formula  symmetry  case  method  result
ordered Ga₀.₅Al₀.₅P  P4̄m2, No. 115  (001) in-plane biaxial strain of +1%  r2SCAN  a 3.903 Å; unit-cell parameter c 5.408 Å; volumetric mass density 3.199 g/cm3; mean distance to the closest neighbouring atom 2.373 Å; shortest Ga nearest-neighbour distance 2.376 Å; first-shell Ga bond distance (max.) 2.376 Å
ordered Si₀.₅Ge₀.₁₂₅Sn₀.₃₇₅  P2, No. 3  +1.2% [001] uniaxial strain  r2SCAN  a 5.846 Å; b-axis length 5.903 Å; unit-cell parameter c 5.949 Å; volumetric mass density 4.377 g/cm3; mean distance to the closest neighbouring atom 2.493 Å; shortest Sn nearest-neighbour distance 2.585 Å
ordered Sc₀.₅Al₀.₅N  R3m, No. 160  (0001) in-plane biaxial strain of +3%  r2SCAN  a 3.356 Å; unit-cell parameter c 15.98 Å; volumetric mass density 3.194 g/cm3; mean distance to the closest neighbouring atom 1.966 Å; shortest N nearest-neighbour distance 1.887 Å; first-shell N bond distance (max.) 2.136 Å
Cs₂GeF₂Cl₄  I4/mmm, No. 139  (001) in-plane biaxial strain of +3%  r2SCAN  a 7.267 Å; unit-cell parameter c 10.05 Å; volumetric mass density 3.244 g/cm3; mean distance to the closest neighbouring atom 2.428 Å; shortest Ge nearest-neighbour distance 1.792 Å; first-shell Ge bond distance (max.) 1.792 Å